Calculated properties

Formula	Method	Remark	Result
the reaction Rh(CH2CHCHCH2)* → Rh* + CH2CHCHCH2* on Rh(211)	harmonic transition-state theory on r2SCAN+rVV10//rev-vdW-DF2	the same calculation in rev-vdW-DF2 missed its lab check on barriers; the saddle is mainly another motion than the bond's breaking; the slab's lower magnetic state isn't used	log10(k_f/s⁻¹) at 200 °C 9.5; log10(k_f/s⁻¹) at 300 °C 10.0; log10(k_f/s⁻¹) at 400 °C 10.4; base-10 logarithm of the per-site reverse rate constant in s⁻¹ at 300 °C and unit coverages 8.6
decomposition CHNH* → HCN* + H* over Al-terminated γ-TiAl(110)	harmonic transition-state theory on rev-vdW-DF2	this method missed its lab check on barriers	log10(k_f/s⁻¹) at 200 °C 9.8; log10(k_f/s⁻¹) at 300 °C 10.4; log10(k_f/s⁻¹) at 400 °C 10.9; base-10 logarithm of the per-site reverse rate constant in s⁻¹ at 300 °C and unit coverages 2.1
conversion of adsorbed Mo(NH2)F to adsorbed Mo(HF)(NH) on Mo/N-terminated β-Mo2N(001)	harmonic transition-state theory on RPBE//rev-vdW-DF2	-	log10(k_f/s⁻¹) at 200 °C -8.5; log10(k_f/s⁻¹) at 300 °C -4.4; log10(k_f/s⁻¹) at 400 °C -1.5; common logarithm of the rate constant of the back reaction in s⁻¹ at 300 °C 11.6
CH3NH2(a) → CH3NH(a) + H(a) on the Ru(0001) facet	harmonic transition-state theory on rev-vdW-DF2	this method missed its lab check on barriers	log10(k_f/s⁻¹) at 200 °C 2.0; log10(k_f/s⁻¹) at 300 °C 3.9; log10(k_f/s⁻¹) at 400 °C 5.2; base-10 logarithm of the per-site reverse rate constant in s⁻¹ at 300 °C and unit coverages 1.3; log10 of the reactive uptake coefficient per gas-surface collision at T = 300 °C -1.3
cyclo[CH2CHCHCHCHCH]* decomposition to C6H6* and adsorbed atomic hydrogen on the (321) surface of molybdenum	harmonic transition-state theory on optB88-vdW//rev-vdW-DF2	the same calculation in rev-vdW-DF2 missed its lab check on barriers	log10(k_f/s⁻¹) at 200 °C 11.5; log10(k_f/s⁻¹) at 300 °C 11.8; log10(k_f/s⁻¹) at 400 °C 12.1; base-10 logarithm of the per-site reverse rate constant in s⁻¹ at 300 °C and unit coverages 4.4
*CCHCHCHC → *CHCHCHC + *C on C49-TiSi2(021) (Si-terminated, cell axes a < c < b)	harmonic transition-state theory on rev-vdW-DF2	this method missed its lab check on barriers	log10(k_f/s⁻¹) at 200 °C 2.1; log10(k_f/s⁻¹) at 300 °C 4.0; log10(k_f/s⁻¹) at 400 °C 5.4; base-10 logarithm of the per-site reverse rate constant in s⁻¹ at 300 °C and unit coverages 1.8
reaction AlH(N(CH3)2)2* → Al(N(CH3)2)2* + H* on Al-terminated θ-CuAl2(001)	harmonic transition-state theory on RPBE//rev-vdW-DF2	-	log10(k_f/s⁻¹) at 200 °C 10.0; log10(k_f/s⁻¹) at 300 °C 10.8; log10(k_f/s⁻¹) at 400 °C 11.3; base-10 logarithm of the per-site reverse rate constant in s⁻¹ at 300 °C and unit coverages 11.9; log10 of the reactive uptake coefficient per gas-surface collision at T = 300 °C 0.0
MoO(OH)_ads → MoO2_ads + H_ads on silicon-terminated tetragonal MoSi2(112)	harmonic transition-state theory on RPBE//rev-vdW-DF2	-	log10(k_f/s⁻¹) at 200 °C 3.7; log10(k_f/s⁻¹) at 300 °C 5.2; log10(k_f/s⁻¹) at 400 °C 6.3; base-10 logarithm of the per-site reverse rate constant in s⁻¹ at 300 °C and unit coverages -0.3
cyclo[C(CH2CH3)CH2CH2CH2CH]* → cyclo[C(CH2CH3)CH2CH2CHCH]* + H* on Ni-terminated δ-Ni2Si(100) (axes b < a < c)	harmonic transition-state theory on RPBE//rev-vdW-DF2	-	log10(k_f/s⁻¹) at 200 °C 4.6; log10(k_f/s⁻¹) at 300 °C 6.2; log10(k_f/s⁻¹) at 400 °C 7.3; base-10 logarithm of the per-site reverse rate constant in s⁻¹ at 300 °C and unit coverages 8.0; log10 of the reactive uptake coefficient per gas-surface collision at T = 300 °C -10.9
H2* cracking to 2 atomic H* on a HfN(100) slab with an Hf/N mixed termination	harmonic transition-state theory on rev-vdW-DF2	this method missed its lab check on barriers; the program warned about an electronic state	log10(k_f/s⁻¹) at 200 °C 6.6; log10(k_f/s⁻¹) at 300 °C 7.4; log10(k_f/s⁻¹) at 400 °C 8.0; base-10 logarithm of the per-site reverse rate constant in s⁻¹ at 300 °C and unit coverages 3.0; log10 of the reactive uptake coefficient per gas-surface collision at T = 300 °C -5.1
elementary step CHC* → CH* + C* on the silicon-terminated (011) surface of IrSi (indexed with b < a < c)	harmonic transition-state theory on RPBE//rev-vdW-DF2	the barrier may be too low, as DFT didn't follow the whole path	log10(k_f/s⁻¹) at 200 °C -11.9; log10(k_f/s⁻¹) at 300 °C -7.5; log10(k_f/s⁻¹) at 400 °C -4.3; base-10 logarithm of the per-site reverse rate constant in s⁻¹ at 300 °C and unit coverages 5.5
elementary step SiBrN(CH3)2* + * → SiN(CH3)2* + Br* on NbSi2(10-12) with Si termination	harmonic transition-state theory on r2SCAN+rVV10//rev-vdW-DF2	the same calculation in rev-vdW-DF2 missed its lab check on barriers	log10(k_f/s⁻¹) at 200 °C 5.8; log10(k_f/s⁻¹) at 300 °C 7.2; log10(k_f/s⁻¹) at 400 °C 8.1; base-10 logarithm of the per-site reverse rate constant in s⁻¹ at 300 °C and unit coverages 1.8
decomposition of adsorbed SiH2CH3 to adsorbed CH3 and adsorbed SiH2 on the W(110) surface	harmonic transition-state theory on optB88-vdW//rev-vdW-DF2	the same calculation in rev-vdW-DF2 missed its lab check on barriers	log10(k_f/s⁻¹) at 200 °C 1.8; log10(k_f/s⁻¹) at 300 °C 3.7; log10(k_f/s⁻¹) at 400 °C 5.0; base-10 logarithm of the per-site reverse rate constant in s⁻¹ at 300 °C and unit coverages 3.7
CH3I* → CH3* + I* on Co/Si-terminated CoSi(100)	harmonic transition-state theory on optB88-vdW//rev-vdW-DF2	the same calculation in rev-vdW-DF2 missed its lab check on barriers	log10(k_f/s⁻¹) at 200 °C 7.3; log10(k_f/s⁻¹) at 300 °C 8.2; log10(k_f/s⁻¹) at 400 °C 8.8; base-10 logarithm of the per-site reverse rate constant in s⁻¹ at 300 °C and unit coverages -0.1; log10 of the reactive uptake coefficient per gas-surface collision at T = 300 °C 0.0
the reaction AlClF* → AlCl* + F* on Al-terminated Al3Ti(110)	harmonic transition-state theory on rev-vdW-DF2	this method missed its lab check on barriers	log10(k_f/s⁻¹) at 200 °C 7.0; log10(k_f/s⁻¹) at 300 °C 8.1; log10(k_f/s⁻¹) at 400 °C 8.8; base-10 logarithm of the per-site reverse rate constant in s⁻¹ at 300 °C and unit coverages 11.9
C2* decomposition to 2 C* over RuAl(100) with Al termination	harmonic transition-state theory on rev-vdW-DF2	this method missed its lab check on barriers	log10(k_f/s⁻¹) at 200 °C -11.9; log10(k_f/s⁻¹) at 300 °C -7.6; log10(k_f/s⁻¹) at 400 °C -4.6; base-10 logarithm of the per-site reverse rate constant in s⁻¹ at 300 °C and unit coverages 2.6
reaction Ir(cyclo[CCH2CH2CHCHCH2CH2CH])(MeCp)* → Ir(MeCp)* + cyclo[CCH2CH2CHCHCH2CH2CH]* on Ir(111)	harmonic transition-state theory on RPBE//rev-vdW-DF2	only an estimate, as no saddle converged	log10(k_f/s⁻¹) at 200 °C -1.9; log10(k_f/s⁻¹) at 300 °C 0.9; log10(k_f/s⁻¹) at 400 °C 2.9; base-10 logarithm of the per-site reverse rate constant in s⁻¹ at 300 °C and unit coverages -4.7
elementary step AlClF2* + * → AlClF* + F* on Al3Ta(110) with Al termination	harmonic transition-state theory on optB88-vdW//rev-vdW-DF2	the same calculation in rev-vdW-DF2 missed its lab check on barriers	log10(k_f/s⁻¹) at 200 °C 4.9; log10(k_f/s⁻¹) at 300 °C 6.5; log10(k_f/s⁻¹) at 400 °C 7.5; base-10 logarithm of the per-site reverse rate constant in s⁻¹ at 300 °C and unit coverages 13.1; log10 of the reactive uptake coefficient per gas-surface collision at T = 300 °C 0.0
Al(C2H5)F* dissociation into AlF* and C2H5* on the Al/Ir-terminated IrAl(110) surface	harmonic transition-state theory on optB88-vdW//rev-vdW-DF2	the same calculation in rev-vdW-DF2 missed its lab check on barriers	log10(k_f/s⁻¹) at 200 °C 3.9; log10(k_f/s⁻¹) at 300 °C 5.4; log10(k_f/s⁻¹) at 400 °C 6.5; base-10 logarithm of the per-site reverse rate constant in s⁻¹ at 300 °C and unit coverages 5.8
CH3C(CH2)(CH3)NH2(a) → CH3C(CH)(CH3)NH2(a) + H(a) on the Cu(111) facet	harmonic transition-state theory on optB88-vdW//rev-vdW-DF2	the same calculation in rev-vdW-DF2 missed its lab check on barriers	log10(k_f/s⁻¹) at 200 °C 1.1; log10(k_f/s⁻¹) at 300 °C 3.1; log10(k_f/s⁻¹) at 400 °C 4.6; base-10 logarithm of the per-site reverse rate constant in s⁻¹ at 300 °C and unit coverages 8.4
Al(C2H5)3Cl* → Al(C2H5)3* + Cl* on Al/Rh-terminated RhAl(110)	harmonic transition-state theory on RPBE//rev-vdW-DF2	the barrier may be too low, as DFT didn't follow the whole path	log10(k_f/s⁻¹) at 200 °C 10.3; log10(k_f/s⁻¹) at 300 °C 10.8; log10(k_f/s⁻¹) at 400 °C 11.2; base-10 logarithm of the per-site reverse rate constant in s⁻¹ at 300 °C and unit coverages 9.3
fragmentation of adsorbed CH2CNCH2 into CH2NC and CH2 adspecies on Si-terminated CoSi2(111)	harmonic transition-state theory on optB88-vdW//rev-vdW-DF2	the same calculation in rev-vdW-DF2 missed its lab check on barriers	log10(k_f/s⁻¹) at 200 °C 6.9; log10(k_f/s⁻¹) at 300 °C 8.0; log10(k_f/s⁻¹) at 400 °C 8.8; base-10 logarithm of the per-site reverse rate constant in s⁻¹ at 300 °C and unit coverages 7.7
the reaction TaCpN(CO)* → TaCpN* + CO* on N-terminated ε-TaN(10-11)	harmonic transition-state theory on rev-vdW-DF2	this method missed its lab check on barriers	log10(k_f/s⁻¹) at 200 °C 6.9; log10(k_f/s⁻¹) at 300 °C 7.9; log10(k_f/s⁻¹) at 400 °C 8.7; base-10 logarithm of the per-site reverse rate constant in s⁻¹ at 300 °C and unit coverages 7.8
reaction Pt(CH3)3(Cp)* → Pt(cyclo[CCHCHCHCH])(CH3)3* + H* on Si-terminated PtSi(011) (axes b < a < c)	harmonic transition-state theory on rev-vdW-DF2	this method missed its lab check on barriers	log10(k_f/s⁻¹) at 200 °C 6.9; log10(k_f/s⁻¹) at 300 °C 7.9; log10(k_f/s⁻¹) at 400 °C 8.5; base-10 logarithm of the per-site reverse rate constant in s⁻¹ at 300 °C and unit coverages -5.4; log10 of the reactive uptake coefficient per gas-surface collision at T = 300 °C -3.2